Computed values

Crystal, Symmetry, Method, Remark, Formation energy [eV/atom], observed
Tl3CO3F, P63/m, LDA, -, -1.46, -
Al2GaIrSc3Ge2, Amm2, r²SCAN, -, -0.94, -
CdAu2SiSe2Te2, Fmm2, HSE, -, -0.24, -
HgSn2Pb2S5, Cm, MACE-MPA-0 (machine-learned potential), -, -0.40, -
InGa3As2P2, Amm2, r²SCAN+D4, -, -0.42, -
GaAl2InAsSb3, Pm, LDA, doubtful: it includes the strain energy of another functional's geometry, -0.15, -
SnTi2PbO6, Amm2, OFR2, -, -2.42, -
Ni3Ca2As, R-3m, r²SCAN, -, -0.38, -
MoW3C4, Amm2, r²SCAN+SOC, -, -0.21, -
ZrSi2C3, Imm2, GGA-PBEsol, -, -0.05, -
Zr3N2O3, Cmcm, HSE, doubtful: it includes the strain energy of another functional's geometry, -2.79, -
HfMoNi6, P-6m2, HSE, -, -0.16, -
CsHSe, P21/m, SG4, -, -0.67, CsHSe (Pm-3m): formation enthalpy -36.7 kcal/mol (298 K)
Ga5RuY, P4/mmm, HSE, -, -0.57, -
Sn3ZrS6Se2, C2/m, PET-OMat-S (machine-learned potential), -, -0.60, -
KLuTe2, R-3m, LDA, -, -1.34, -
Li2RaSnSe4, I-42m, r²SCAN, -, -1.34, -
B3Al2N3P2, R3m, PET-OMat-S (machine-learned potential), -, -0.40, -
Al6WMoTi4, C2/m, r²SCAN-L, -, -0.35, -
Cd4MgO5, I4/m, LDA, doubtful: it includes the strain energy of another functional's geometry, -1.61, -
Al5AgTa2, P4/mmm, r²SCAN+rVV10+SOC, doubtful: it includes the strain energy of another functional's geometry, -0.10, -
Au3V2Nb, P4/mmm, HSE, doubtful: it includes the strain energy of another functional's geometry, 0.05, -
MoTaAsP, Imm2, r²SCAN-L, -, -0.57, -
Hg4Te3S, P-43m, r²SCAN, -, -0.17, -
linzhiite (FeSi2), -, RPA@PBEsol, doubtful: it includes the strain energy of another functional's geometry, -0.25, formation enthalpy -77.8 kJ/mol (tetragonal)
GeP, P-6m2, RPA@r²SCAN, doubtful: it includes the strain energy of another functional's geometry, 0.38, GeP (C2/m): formation enthalpy -21 kJ/mol (298.15 K)
AuCs2Cl, R3m, WC, -, -1.06, -
PbCd3Se4, Pmmm, r²SCAN, -, -0.64, -
IrBiP, P21/c, HSE, -, -0.52, -
FeAlSc6O2, Fm-3m, r²SCAN, -, -1.44, -
Nb2TaCN2, Amm2, LAK, doubtful: it includes the strain energy of another functional's geometry, -0.94, -
MnRu3La2, R-3m, GGA-PBEsol, -, -0.06, -